Simulation summary

At the DFT-r2SCAN level, tetragonal ordered Ba0.5Ca0.5MoO4 (I-4m2) shows a field gradient Vzz (Ba) of 7.74 ×10²¹ V/m², a field gradient's asymmetry (Ba) of 0.00, a quadrupole coupling size (Ba) of 44.2 MHz, a highest NQR line (Ba) of 22.1 MHz, a field gradient Vzz (Ca) of 0.72 ×10²¹ V/m² and a field gradient's asymmetry (Ca) of 0.00.
At the DFT-r2SCAN level, trigonal I1 K1 O6 Pt1 (P312) shows a distance to the next valence band of 0.07 eV.
According to DFT-r2SCAN, tetragonal Er1 Ni2 P2 (I4/mmm) has a shear modulus of 92.1 GPa, a Young's modulus of 233 GPa, a Poisson ratio of 0.26, a density of 8.43 g/cm³, a hydrostatic bulk modulus of 163 GPa and a universal anisotropy index of 0.32.
According to r2SCAN+rVV10, orthorhombic F6 In2 O2 (Fmmm) has a mean electron mass of 0.75 m_e.